{"compound": "Ba3Ge4P6", "space_group": "P21/m", "method": "r2SCAN+rVV10", "barium 5p occupation number per atom": 6.0, "Ba 5p-band center vs. VBM (occupied states) [eV]": -13.39, "germanium 4s occupation number per atom": 1.3, "Ge 4s-band center vs. VBM (occupied states) [eV]": -9.45, "germanium 4p occupation number per atom": 2.5, "phosphorus 3p occupation number per atom": 4.1}
{"compound": "YNi4P2", "space_group": "P4_2/mnm", "method": "DFT (r2SCAN)", "worst-axis resistivity scaling figure of merit ρ0 × λ [×10⁻¹⁶ Ω m²]": 19.1}
{"compound": "Cs2KZrF6", "space_group": "R-3", "method": "DFT (r2SCAN)", "effective mass of electrons [m_e]": 1.70}
{"compound": "Li3CuNp2S6", "space_group": "C2/m", "system": "237Np Mössbauer effect", "method": "DFT (r2SCAN)", "Np isomer shift δ (vs. NpAl2) [mm/s]": -2}
{"compound": "Mn3Cr2Ti(PO4)6", "space_group": "P1", "method": "r2SCAN+U", "energy separation to the next valence band of the same spin [eV]": 0.06, "magnitude of the VBM offset between spin channels [eV]": 1.58}
{"compound": "VNi6Ge", "space_group": "P4/mmm", "method": "DFT (r2SCAN)", "germanium 4p occupation number per atom": 3.2, "occupied Ge 4p band center relative to the Fermi level [eV]": -5.10}
{"compound": "RhP3O9", "space_group": "Cc", "method": "DFT (r2SCAN)", "Bader partial charge averaged over Rh sites [e]": 1.62, "Bader partial charge averaged over P sites [e]": 3.90, "Bader partial charge averaged over O sites [e]": -1.48}
{"compound": "MgZr3Ti", "space_group": "C2/m", "method": "DFT (r2SCAN)", "dNN(Zr–Zr) [angstrom]": 2.99, "distance between the nearest zirconium and titanium atoms [angstrom]": 3.01, "dNN(Mg–Mg) [angstrom]": 3.07}
{"compound": "NdH2I", "space_group": "R-3m", "method": "r2SCAN+rVV10", "effective mass of electrons [m_e]": 0.93}
{"compound": "AgPdIrF6", "space_group": "P42nm", "method": "DFT (r2SCAN)", "Weiss temperature [K]": -74}
{"compound": "Sr2TaNbO6", "space_group": "Fm-3m", "method": "DFT (r2SCAN)", "formation enthalpy [eV/atom]": -3.12}
{"compound": "CrIr2Zn2", "space_group": "I4/mmm", "method": "DFT (r2SCAN)", "worst-axis resistivity scaling figure of merit ρ0 × λ [×10⁻¹⁶ Ω m²]": 25.9}